[HSE06 hybrid DFT] Sn8PtHg3 (Pm-3m, #221) (remark: doubtful): density of states within about 0.4 eV of the Fermi energy = 0.502 states/eV per atom
[SOGGA] SnCdBa (Cmcm, #63): density of states within about 0.4 eV of the Fermi energy = 0.377 states/eV per atom
[r2SCAN+SOC] Zn3LiPd2Y6 (I4mm, #107), cell parameters taken from Y6Pd2LiAg3: density of states within about 0.4 eV of the Fermi energy = 0.675 states/eV per atom
[r2SCAN+SOC] In2Ga2Sb3As (P4mm): density of states within about 0.4 eV of the Fermi energy = 0.356 states/eV per atom
[r2SCAN+rVV10] L12 CoNi3 (Pm-3m, #221): density of states within about 0.4 eV of the Fermi energy = 1.115 states/eV per atom, spin polarization near EF = -76.75 %, highest spin magnetic moment among all atomic sites = 2.082 μB; vs lab value: CoNi3 (Fm-3m): ordered moment 1.9 μB (for Co, neutron diffraction)
[r2SCAN meta-GGA] Ti4RhAu7 (C2/m): density of states within about 0.4 eV of the Fermi energy = 0.753 states/eV per atom, spin polarization near EF = 29.52 %, max. Γ phonon freq. (computed cell) = 237.7 1/cm, highest spin magnetic moment among all atomic sites = 1.043 μB, mixing energy relative to TiRh2 and TiAu2 in the Cmmm structure = 19.72 meV atom⁻¹
[HSE06 hybrid DFT] MoNb7C4 (P3m1, #156): density of states within about 0.4 eV of the Fermi energy = 0.317 states/eV per atom, mixing energy relative to Mo2C and Nb2C in the P-3m1 structure = -5.830 meV atom⁻¹
[SOGGA] PtRuLa2Si6 (Amm2, #38): density of states within about 0.4 eV of the Fermi energy = 0.327 states/eV per atom, mixing energy relative to LaPtSi3 and LaRuSi3 in the I4mm structure = -13.93 meV atom⁻¹
[DFT (PBEsol)] MnVFe10 (C2/m) (remark: doubtful): density of states within about 0.4 eV of the Fermi energy = 0.934 states/eV per atom, spin polarization near EF = 33.78 %, polycrystalline shear modulus in the Voigt-Reuss-Hill approximation = 102.7 GPa, E_Hill = 265.7 GPa, max. Γ phonon freq. (computed cell) = 330.6 1/cm, highest spin magnetic moment among all atomic sites = 2.224 μB
[r2SCAN meta-GGA] Mo2NbW6Ta3 (Immm, #71): density of states within about 0.4 eV of the Fermi energy = 0.474 states/eV per atom
[DFT-LDA] Pb2Ru (I4/mcm, #140): density of states within about 0.4 eV of the Fermi energy = 0.906 states/eV per atom, max. Γ phonon freq. (computed cell) = 181.4 1/cm
[MS-B86bl] Al2ZrSr2BaO9 (P-3m1, #164): density of states within about 0.4 eV of the Fermi energy = 0.615 states/eV per atom, mixing energy relative to Sr3ZrAl2O9 and Ba3ZrAl2O9 in the P-3m1 structure = 6.887 meV atom⁻¹